Within PET-MAD-S 1.6 (machine-learned potential), tetragonal PdCuSn (I4/mmm) is found to have a volume of 16.8 Å³ per atom.
tetragonal Nb₈Co (I4/mmm) was studied in PET-OMat-S (machine-learned potential), where its volume equals 17.5 Å³ per atom.
monoclinic CuF₃ (C2/m) was studied in r2SCAN+D3(BJ), where its volume equals 12.0 Å³ per atom.
orthorhombic Mg₃Pd₃Ga₂ (Cmcm) was studied in r²SCAN, where its volume equals 17.0 Å³ per atom.
Within PBEsol, K2HfH6 (P-62m) is found to have a volume of 12.2 Å³ per atom.
hexagonal SrLiSn (P6̄m2) was studied in PBEsol, where its volume equals 27.4 Å³ per atom.
tetragonal LaRhGa₄SiGe (P4mm) was studied in HSE06, where its volume equals 18.6 Å³ per atom.
CaLa2RhS6 (R-3) was studied in SevenNet-0 (machine-learned potential), where its volume equals 23.7 Å³ per atom.
Within PBEsol, monoclinic Cu₄Hf₂Se₅S (Pm) is found to have a volume of 20.1 Å³ per atom.
orthorhombic LaAuZn₂ (Cmcm) was studied in PBEsol, where its volume equals 19.9 Å³ per atom.
rhombohedral SrSnH₆ (R3̄) was studied in PBEsol, where its volume equals 10.8 Å³ per atom.
orthorhombic Sc₂NbVO₈ (Amm2) was studied in LDA, where its volume equals 13.0 Å³ per atom.
orthorhombic Cd₃ZnS₃Se (Pmm2) was studied in r²SCAN, where its volume equals 24.7 Å³ per atom.
tetragonal IrCuZnGa (I4̄m2) was studied in PBEsol, where its volume equals 13.1 Å³ per atom.
Within PBEsol, monoclinic YSc₃Pt₄Ag₄ (Cm) is found to have a volume of 18.1 Å³ per atom.
tetragonal NbVRu₂ (P4/mmm) was studied in r²SCAN, where its volume equals 14.6 Å³ per atom.
Within PBEsol, tetragonal RhPd₄Ni₄ (I4/mmm) is found to have a volume of 12.8 Å³ per atom.
monoclinic AuAg₄Sn (Pm) was studied in MACE-MPA-0 (machine-learned potential), where its volume equals 19.2 Å³ per atom.
hexagonal Y₃Au₅ (P6̄2m) was studied in PET-OMAD-S (machine-learned potential), where its volume equals 21.4 Å³ per atom.
Within PBEsol, monoclinic CdHg₄Se₂S₃ (C2) is found to have a volume of 26.7 Å³ per atom.
Within LDA, orthorhombic PbGeSn₂Se₃Te (Amm2) is found to have a volume of 25.5 Å³ per atom.
Within PET-OMAD-S (machine-learned potential), tetragonal TiRu₅Al₄ (P4/mmm) is found to have a volume of 13.3 Å³ per atom.
Within HSE06, rhombohedral Ca₃Ni₇SiGe (R3m) is found to have a volume of 15.0 Å³ per atom.
Within vdW-DF3-opt2, orthorhombic Zr₆MnCu (Cmmm) is found to have a volume of 19.4 Å³ per atom.
monoclinic Ag₂Au₇Cu (Pm) was studied in PBEsol, where its volume equals 16.4 Å³ per atom.
Within rev-vdW-DF2, triclinic Au₂N₄TeSe (P1) is found to have a volume of 24.9 Å³ per atom.
orthorhombic Li₄AgCu (Amm2) was studied in PET-MAD-S 1.6 (machine-learned potential), where its volume equals 14.9 Å³ per atom.
hexagonal Hf₄InGaN₂ (P6̄m2) was studied in PBEsol, where its volume equals 15.8 Å³ per atom.
Ti2ZrMoSe3S5 (Cm) was studied in r2SCAN+rVV10, where its volume equals 21.1 Å³ per atom.
RbGeH3 (P21/m) was studied in GAM, where its volume equals 20.3 Å³ per atom.
Within PBEsol, monoclinic W₂NiP₃ (C2/m) is found to have a volume of 13.7 Å³ per atom.
Within PBEsol, orthorhombic Co₂Pd₆Ni (Fmmm) is found to have a volume of 13.3 Å³ per atom.